Simulation summary

DFT-r2SCAN gives FePd6Zn5 (space group C2/m) a largest sphere-integrated spin magnetic moment of 3.34 μ_B. DFT-r2SCAN gives LaAuZn2Al (space group Imm2) an interband contribution to ε2 at 0.5 eV of 60, an interband contribution to ε2 at 0.75 eV of 55, an interband contribution to ε2 at 1 eV of 42, an interband contribution to ε2 at 1.25 eV of 22, an interband contribution to ε2 at 1.5 eV of 18 and an interband contribution to ε2 at 2 eV of 15. r2SCAN+U predicts that ZnMn3Nb2O9 (space group P3c1) has a Vzz(Zn) of 6.18 ×10²¹ V/m², an asymmetry parameter of the electric field gradient at Zn of 0.00, a Zn quadrupolar coupling constant CQ (absolute value) of 18.2 MHz and a highest NQR transition frequency for Zn of 5.47 MHz. DFT-r2SCAN predicts that Ba2Ir2As2N (space group P-1) has a mean Bader effective charge QB of Ba of 1.30 e, a mean Bader effective charge QB of Ir of -0.28 e, a mean Bader effective charge QB of As of -0.44 e and a mean Bader effective charge QB of N of -1.15 e. DFT-r2SCAN predicts that Y3Mg3PtGe2 (space group P-62m) has an unscreened plasma frequency of 2.35 eV, a square root of the mean-square Fermi velocity of 3.91 ×10⁵ m/s, a ρ0 × λ of 39.6 ×10⁻¹⁶ Ω m², a lowest Drude plasma frequency of 1.74 eV, a maximum plasma energy ħω_p of 3.24 eV and a resistivity × MFP along the best axis of 24.9 ×10⁻¹⁶ Ω m². DFT-r2SCAN predicts that Sr2MgAg4In3 (space group P-4m2) has a D(EF) of 0.53 per eV per atom. r2SCAN+rVV10 predicts that C17H15ClO3S (space group P-1) has a theoretical bandgap energy of 3.5 eV. DFT-r2SCAN gives KAsH2 (space group Pmmn) a mean Bader effective charge QB of K of 0.82 e, a mean Bader effective charge QB of As of -0.17 e and a mean Bader effective charge QB of H of -0.32 e. r2SCAN+rVV10 predicts that Tl2TeI6 (space group P21/c) has an average atomic basin volume of thallium from Bader analysis of 32.1 Å³, an average atomic basin volume of tellurium from Bader analysis of 23.1 Å³ and an average atomic basin volume of iodine from Bader analysis of 45.6 Å³. DFT-r2SCAN gives CsKTl2F4 (space group P2/m) an energy above hull (E_hull) of 55 meV atom⁻¹, an energy of cohesion of 3.49 eV/atom, a mass density of 6.10 g cm⁻³ and a formation energy with SOC of -2.288 eV/atom. r2SCAN+U+rVV10 gives Cs2LiVI6 (space group C2/m) an energy above hull (E_hull) of 0.0 meV atom⁻¹, a mass density of 4.68 g cm⁻³ and a formation energy with SOC of -1.243 eV/atom. r2SCAN+U gives LaCrRuO6 (space group P-1) an average atomic basin volume of lanthanum from Bader analysis of 19.1 Å³, an average atomic basin volume of chromium from Bader analysis of 6.8 Å³, an average atomic basin volume of ruthenium from Bader analysis of 9.8 Å³ and an average atomic basin volume of oxygen from Bader analysis of 13.5 Å³.